Zr2TiPd4Sb4 (space group I-42m) by M06-SX (remark: doubtful: it includes the strain energy of another functional's geometry) → energy of mixing from Zr3Pd4Sb4 and Ti3Pd4Sb4 in the I-42m structure 7.730 meV/atom